First-principles data

At the RPBE//r²SCAN+rVV10 level, the reaction CH3* + H* → CH4(g) (recombinative desorption) at two neighbouring rebonded atoms at a step's foot (Si-CH3 and Ge-H) on otherwise clean, 2×1-reconstructed (001) face of silicon with rebonded steps of type SB (4.73 nm² cell) (remark: r2SCAN+rVV10 missed its lab check on barriers; its electronic state is in doubt; other bonds change too; the steps were kept buckled, though a level form with spins is lower in some methods) shows a reverse barrier (from the adsorbed products) of 1.59 eV.
According to B2GP-PLYP-D3(BJ)//ωB97X-D3(BJ), the gas-phase dissociative ionization e⁻ + Zn(OH)(iPr-amd) → Zn(iPr-amd)⁺ + OH + 2 e⁻ (iPr-amd: N,N'-diisopropylacetamidinato) (remark: not checked against measurements) has a thermochemical threshold energy at 0 K of 10.59 eV.
At the B2GP-PLYP-D3(BJ)//ωB97X-D3(BJ) level, the gas-phase dissociative ionization e⁻ + SiCl(OMe)2 → SiCl(OMe) + OCH3⁺ (rearranged) + 2 e⁻ (remark: not checked against measurements) shows a thermochemical threshold energy at 0 K of 10.08 eV.
According to r²SCAN+rVV10, sphalerite-structure Al<sub>0.83</sub>Sc<sub>0.17</sub>N:La (2.08 at.% of cations) (stress-free, one quasi-random Al39Sc8LaN48 cell) has an effective coordination number of Al of 4.0, a mean bond length of Al of 1.905 Å, an effective coordination number of Sc of 4.0, a mean bond length of Sc of 2.064 Å, an effective coordination number of La of 4.0 and a mean bond length of La of 2.292 Å.
At the r²SCAN + a Boltzmann size-effect model level, Ta<sub>2</sub>Si (ditantalum silicide) [I4/mcm] ((111) top surface, current along [10-1], single crystal with fully diffuse surfaces) (remark: not checked against measurements; its bulk resistivity comes from a calculation that missed its lab check) shows a thin-film resistivity at 295 K (5 nm thick) of 55.0 μΩ cm, a thin-film resistivity at 295 K (10 nm thick) of 45.6 μΩ cm and a thin-film resistivity at 295 K (20 nm thick) of 40.9 μΩ cm.
At the r²SCAN + defect scattering theory level, Zn<sub>Co</sub> in CoSi<sub>2</sub> (cobalt disilicide) [Fm-3m] (remark: not checked against measurements) shows a residual resistivity in the dilute limit of 2.72 μΩ cm per at.%.
At the DFT-PBEsol level, Sc-doped wurtzite AlN with Sc on 50% of cation sites, filling adjacent (0001) planes one after another (stress-free, Al24Sc24N48 cell, uniform polarization reversal through the layered hexagonal structure) (remark: the same calculation in r2SCAN+rVV10 missed its lab check; real films switch at far lower fields) shows an intrinsic coercive field from the path's steepest slope (forward) of 10.4 MV/cm and an intrinsic coercive field from the path's steepest slope (backward) of 10.3 MV/cm.
According to r²SCAN+rVV10, a surface O atom (bonded to Si, and to Al of the adsorbate; 0.4 Å below the adsorbate-free surface's top heavy atom) beside the adsorbed product of the step O-AlCl2* + NH3 → O-AlCl(NH2)* + HCl (earlier: AlCl3 monomer binds at O-H and loses Cl as HCl) on α-cristobalite SiO<sub>2</sub>(101) slab with single (Q3) silanols at a coverage of 4.9 nm⁻² (coverage 0.61 per nm²) (remark: the product may have lower forms) has a bond length O-Si of 1.59 Å and a bond length O-Al (to the adsorbate) of 1.71 Å.
At the HSE06 (partly with r²SCAN force constants) + Boltzmann transport (3- and 4-phonon scattering) level, zinc-blende boron phosphide (remark: only informally compared with measurements) shows a lattice thermal conductivity at 300 K (isotopically pure) of 608 W/(m K).
At the rev-vdW-DF2//r²SCAN+rVV10 level, the reaction O-ZnEt* + N2O → O-Zn(OEt)* + N2 (oxidant's insertion; following O-H* + ZnEt2 → O-ZnEt* + C2H6; the grafted Zn is bonded to one O and one OH of the surface) on hydroxylated wurtzite ZnO(0001), with 5.6 bridging OH per nm² (1.08 nm² cell) (remark: not checked against measurements; a structure isn't fully relaxed; the polar slab has an unscreened field) shows an activation barrier (from the adsorbed state) of 1.47 eV, a transition-state energy (relative to the separated reactants) of 1.25 eV, a reverse barrier (from the adsorbed products) of 3.88 eV and an overall barrier (largest rise from any state to a later one, desorption included) of 1.47 eV.
According to LAK on r²SCAN geometries, an In atom (with a share of the trapped electrons; neighbours O at 2.10, 2.30, 2.37 and 2.59 Å; nearest metal In at 2.76 Å; 1.81 Å from the defect) at an O vacancy (charge 0; the missing O was bonded to 3 In; nearest metals In at 1.8 Å, In at 2.0 Å, In at 2.6 Å, Ga at 3.4 Å and Ga at 4.0 Å) in amorphous In-Ga-Zn oxide (In:Ga:Zn = 1:2:1) (remark: such values missed their lab check, which had only other elements; a learned potential made the glass; includes a lasting rearrangement of the glass) has a quadrupole coupling C_Q of ¹¹⁵In of -369 MHz and a field-gradient asymmetry η of 0.49.
According to r²SCAN+rVV10 with PBEsol's Born charges and ε∞, a (101) superlattice of rutile TiO2 and GeO2 (1 and 1 cation planes in turn, stress-free, space group P21/c, the ideal rutile cell's axes, single domain at 0 K and fixed strain) (remark: this method missed its lab check; undoped rutile TiO2 comes out much too soft) has a lowest principal static permittivity of 32.7, a middle principal static permittivity of 139 and a highest principal static permittivity of 153.